DFT results

Crystal & Symmetry & Case & Method & Remark & Result & measured \\
\hline
RbAuAl₂Te₄ & #15 & temperature: 300 & r2SCAN meta-GGA & - & share of the heat-carrying phonons' scattering that is by four-phonon collisions at 300 K by the Boltzmann equation in r2SCAN 19.9 %; free path beyond which half of the heat is carried at 300 K by the Boltzmann equation in r2SCAN 13.3 nm & - \\
MgGe & P4/mmm & (100) surface & r2SCAN meta-GGA & - & surface energy 0.43 J/m2 & - \\
MgZrSb & #129 & - & r2SCAN meta-GGA & - & density 5.65 g/cm³; energy above competing phases -39 meV/atom; cohesive energy 3.94 eV/atom; states at Fermi level 0.23 per eV per atom & - \\
Hg₃CdGa₂S₂Cl₆ & #2 & - & HSEsol, of the electrons alone, at long wavelengths & - & birefringence 0.490; refractive index 2.087 & - \\
Hf₂(CN₂)F₆ & #23 & - & r2SCANh & without LO-TO splitting & highest zone-center phonon 2117 cm-1 & - \\
rhombohedral copper scandium oxide & - & temperature: 300, mass of: Cu, mass: 10.0 & Boltzmann equation in r2SCAN+U, with Cu's mass set to 10 & - & share of the lattice thermal conductivity that is tunnelling between modes at 300 K by the Boltzmann equation in r2SCAN+U, with one element's mass changed 0.57 %; share of the heat-carrying phonons' scattering that is by four-phonon collisions at 300 K by the Boltzmann equation in r2SCAN+U, with one element's mass changed 12.3 %; free path beyond which half of the heat is carried at 300 K by the Boltzmann equation in r2SCAN+U, with one element's mass changed 120.2 nm; lattice thermal conductivity along a at 300 K by the Boltzmann equation in r2SCAN+U, with one element's mass changed 27.67 W/(m K); lattice thermal conductivity along b at 300 K by the Boltzmann equation in r2SCAN+U, with one element's mass changed 27.67 W/(m K); lattice thermal conductivity along c at 300 K by the Boltzmann equation in r2SCAN+U, with one element's mass changed 35.15 W/(m K) & - \\
Ac₂BiO₂ & #64 & (112) face & r2SCAN meta-GGA & - & surface energy 0.76 J/m2 & - \\
MnFe₃Ga & #11 & (111̄) face & r2SCAN meta-GGA & - & surface energy 2.01 J/m2 & - \\
V₃B₈ & #12 & (113̄) face & r2SCAN meta-GGA & - & work function 4.66 eV & - \\
xenon difluoride (XeF₂) & #139 & - & r2SCAN+rVV10 & - & formation energy -0.70 eV/atom & formation enthalpy -39.2 kcal/mol (solid, 298 K) \\
KUS₃ & #140 & - & r2SCAN with independent particles and HSE06's gap, at long wavelengths & - & long-wave birefringence by independent particles 0.057; long-wave refractive index by independent particles 2.75 & - \\
MoTeSe & #62 & - & r2SCAN+rVV10 & - & calculated least direct gap 1.28 eV & - \\
MgCuSb & #120 & (100) face & r2SCAN+rVV10 & may be polar & surface energy 0.82 J/m2 & - \\
Lu₆RhN₄ & #139 & - & r2SCAN meta-GGA & - & magnetic moment 0.00 μB/atom & - \\
Cs₃Sc(PO₄)₂ & #164 & - & r2SCAN meta-GGA & - & calculated band gap 4.71 eV & - \\
Sb₂B₃N₃ & #150 & (0001) face & r2SCAN+rVV10 & - & surface energy 0.12 J/m2 & - \\
Ti₂InP & #194 & spin-orbit: if heavy & r2SCAN meta-GGA & - & phonon-limited resistivity at 300 K along the best direction in r2SCAN, with any correction for spin-orbit coupling 24.68 μΩ cm; ratio of the highest to the lowest resistivity by direction in r2SCAN, with any correction for spin-orbit coupling 1.68; phonon-limited resistivity at 77 K by Ziman's formula in r2SCAN, with any correction for spin-orbit coupling 4.97 μΩ cm; rise of the phonon-limited resistivity with temperature at 300 K in r2SCAN, with any correction for spin-orbit coupling 0.376 % per K; Drude lifetime of the electrons at 300 K in r2SCAN, with any correction for spin-orbit coupling 23.5 fs; plasma energy in r2SCAN, with any correction for spin-orbit coupling 2.48 eV & - \\
WMoSe₄ & #51 & - & r2SCAN meta-GGA & - & electronic permittivity by r2SCAN 12.56 & - \\
zirconium sesquioxide (Zr₂O₃) & #115 & - & isotropic Eliashberg theory in r2SCAN & - & superconducting temperature by isotropic Eliashberg theory 0.2 K & - \\
Sr₂TiGeO₆ & #123 & - & HSE06 hybrid DFT & - & calculated least direct gap 3.86 eV; calculated band gap with spin-orbit coupling 3.35 eV & - \\
PtSnSe & #61 & - & HSE06 hybrid DFT & - & calculated least direct gap 0.61 eV & - \\
Mn₃TaO₈ & #12 & - & HSE06 hybrid DFT & - & calculated least direct gap 1.36 eV; density 6.47 g/cm³; energy above competing phases 36 meV/atom & - \\
Ba₄SrLa₃Zn₃TaO₁₅ & #186 & - & r2SCAN meta-GGA & - & shear modulus 53 GPa; Young's modulus 135 GPa & - \\
Cs₈O & #87 & (121) face & r2SCAN meta-GGA & perhaps lowered by a distortion & surface energy 0.01 J/m2 & - \\